PBEsol run on AuBO2 (space group Fmmm) finished: mean atomic volume = 13.7 Å³/atom
HSEsol run on Hf₂CuGe (space group P4/mmm) finished: mean atomic volume = 17.0 Å³/atom
r2SCAN+SOC run on NbMo (space group Imma) finished: mean atomic volume = 16.7 Å³/atom
GFN1-xTB (tight binding) run on TiMoSSe₃ (space group P3m1) (remark: doubtful: it relaxed to a cell whose proportions differ from the given one's by over 8%) finished: mean atomic volume = 19.2 Å³/atom
MACE-MPA-0 (machine-learned potential) run on Ba₂Nb₂O₇ (space group C2/m), +1.5% uniaxial strain along [010] finished: mean atomic volume = 21.3 Å³/atom
HSE06 run on Cd3ZnTe3S (space group Pmm2), +1% uniaxial strain along [001] finished: mean atomic volume = 31.0 Å³/atom
HSE06 run on Ca₂PtGaO₆ (space group R-3) finished: mean atomic volume = 11.2 Å³/atom
LDA run on Y₂PtAu (space group Amm2) finished: mean atomic volume = 21.6 Å³/atom
PBEsol run on WCdAl₂ (space group I4/mmm) (remark: doubtful: it relaxed to a cell whose proportions differ from the given one's by over 8%) finished: mean atomic volume = 16.1 Å³/atom
r²SCAN run on BaAl2S4 (space group I422) finished: mean atomic volume = 25.7 Å³/atom
BLYP run on AgHg₂GaSe₂S₂ (space group Fmm2) finished: mean atomic volume = 28.3 Å³/atom
PET-OMat-S (machine-learned potential) run on SrAs₂O₆ (space group P-31m) finished: mean atomic volume = 13.0 Å³/atom